Calculations on an ordered alloy with Se on 1 of 16 Cu sites in Cu (Fm-3m) (neutral Cu15Se cell of symmetry Im-3m, in tension along [110], other stresses relaxed) with RPBE yield a true tensile stress (at 1% tensile strain) of 0.92 GPa, a true tensile stress (at 2.5% tensile strain) of 2.04 GPa, a true tensile stress (at 5% tensile strain) of 3.16 GPa, a true tensile stress (at 6.2% tensile strain) of 3.49 GPa, a true tensile stress (at 7.5% tensile strain) of 3.60 GPa and a true tensile stress (at 8.1% tensile strain) of 3.62 GPa.
Calculations on hexagonal CW (P-6m2) (WC-type structure, in tension along [2-1-13], other stresses relaxed) with RPBE yield a true tensile stress (at 1% tensile strain) of 6.58 GPa, a true tensile stress (at 2.5% tensile strain) of 15.7 GPa, a true tensile stress (at 5% tensile strain) of 28.7 GPa, a true tensile stress (at 7.5% tensile strain) of 38.9 GPa, a true tensile stress (at 10% tensile strain) of 46.4 GPa and a true tensile stress (at 12.5% tensile strain) of 51.6 GPa.
With RPBE, we obtain for WSi2 (I4/mmm) (C11b structure, in tension along [111], other stresses relaxed) (remark: past the first instability in r2SCAN) a true tensile stress (at 12.5% tensile strain) of 33.9 GPa, a true tensile stress (at 15% tensile strain) of 36.0 GPa, a true tensile stress (at 17.5% tensile strain) of 36.9 GPa and a true tensile stress (at 20% tensile strain) of 35.6 GPa.
Calculations on cubic Pd (Fm-3m) (in tension along [100], other stresses relaxed) with RPBE (remark: past the first instability in r2SCAN) yield a true tensile stress (at 22.5% tensile strain) of 17.8 GPa, a true tensile stress (at 25% tensile strain) of 18.8 GPa, a true tensile stress (at 27.5% tensile strain) of 19.6 GPa, a true tensile stress (at 30% tensile strain) of 20.1 GPa, a true tensile stress (at 32.5% tensile strain) of 20.3 GPa and a true tensile stress (at 35% tensile strain) of 20.4 GPa.